Computed values

Mo (space group Im-3m, no. 229), surface step with line direction [001] on the (110) plane, non-reconstructed, one atomic layer in height / LDA on rescaled PBEsol geometries (remark: not checked against measurements; not resolved from the numerical error) / A in the step energy per length β(w) = β0 + A/w² (w = terrace width) -146 meV Å
Cu (space group Fm-3m, no. 225), surface step with line direction [1-12] on the (110) plane, non-reconstructed, one atomic layer in height / r2SCAN+rVV10 on rescaled PBEsol geometries (remark: not checked against measurements; not resolved from the numerical error) / A in the step energy per length β(w) = β0 + A/w² (w = terrace width) -3 meV Å